DFT results

Re on the Pd site (Re_Pd) in L12 SnPd3 (on 1 of 24 sublattice sites) was studied in MS-PBEl (remark: doubtful: the moment doesn't fit the electron count, so bands are partly filled on this k-mesh), where its net spin moment of the cell equals 2.693 μB and its largest spin moment on one atom equals 1.423 μB.

A film, in (0001) orientation, of Ag3Au2 (roughly 12 Å in thickness, a {111} face of the cubic parent, outermost silver substituted with lithium) was studied in DFT-PBEsol, where its mean distance to the nearest neighbour equals 2.653 Å.